DFT results

crystal; case; theory; remark; initial-state chemical shift of the Ga 1s binding energy from its mean in the defect-free film [eV]; Ga 1s binding energy shift without final-state effects, relative to the same atom in the absence of the defect [eV]
InGaZnO₄ (amorphous); "Ga atom (bonded to 4 O; 3.50 Å from the defect) at an O vacancy holding two H (charge +2; as one H on metal and a hydroxyl; the missing O was bonded to 1 Ga and 3 Zn; nearest metals Zn at 1.8 Å, Zn at 1.9 Å, Zn at 2.7 Å, Ga at 3.1 Å and In at 3.4 Å)"; r2SCAN; "not checked against measurements; a learned potential made the glass; without the cell's charged background, about 0.2 eV higher per unit of positive charge; with the core hole its sign may differ"; -0.18; -0.09
Ga₂O₃ (amorphous); "Ga atom (with a share of the trapped electrons; neighbours O at 1.90, 1.96 and 1.99 Å; nearest metal Ga at 2.49 Å; 1.62 Å from the defect) at an O vacancy (charge 0; the missing O was bonded to 3 Ga; nearest metals Ga at 1.6 Å, Ga at 1.6 Å, Ga at 3.0 Å, Ga at 3.1 Å and Ga at 3.8 Å)"; r2SCAN; "not checked against measurements; a learned potential made the glass; with the core hole its sign may differ"; 0.31; -0.08
In-Ga-Zn oxide (amorphous, 1:1:2 metal atomic ratio); "Ga atom (with a share of the trapped electrons; neighbours O at 1.85, 1.85 and 1.87 Å; nearest metal In at 2.56 Å; 2.82 Å from the defect) at interstitial H (charge -1; as a hydroxyl; nearest metals Ga at 2.5 Å, In at 2.7 Å, Ga at 2.8 Å, In at 3.0 Å and Zn at 3.1 Å)"; r2SCAN; "not checked against measurements; a learned potential made the glass; the structure isn't a minimum in HSE06; metals trap two of the electrons, and in HSE06 such forms are almost never as stable as charge +1; includes a lasting rearrangement of the glass; without the cell's charged background, about 0.2 eV higher per unit of positive charge; with the core hole its sign may differ"; 0.05; 0.39